DFT results

| compound | case | method | remark | adsorption energy (negative if bound) [eV] | change in adsorption energy from the clean surface (positive if weaker) [eV] |
|---|---|---|---|---|---|
| HCHO on Cl/Ru(0001) at an Cl precoverage of 5.9 atoms/nm² | 1.02 nm² cell | r²SCAN+rVV10//rev-vdW-DF2 | the same calculation in rev-vdW-DF2 missed its lab check on clean surfaces | -0.99 | 0.61 |